trigonal Al<sub>3</sub>MoW<sub>2</sub>N<sub>6</sub> (space group P3m1), In atom occupying a Mo lattice site, site fraction 1/4 / PET-OMat-S (machine-learned potential) / substitution energy: 2.3 eV
tetragonal Pb<sub>2</sub>AlTi<sub>5</sub> (space group I4/mcm), (101) facet, thickness t = 6.9 Å / HISS / theoretical band gap: 0.0 eV
triclinic OsRuK<sub>2</sub>O<sub>2</sub>Cl<sub>8</sub> (space group P-1) / r2SCAN+D3(BJ) / mean distance from Ru to its 2 nearest neighbours: 1.919 Å
monoclinic Pt<sub>4</sub>HfS<sub>2</sub>Se<sub>8</sub> (space group Cm), atomically thin sheet, thickness 1 layer / r2SCAN+D3(BJ) / cleavage energy: 0.4 J/m²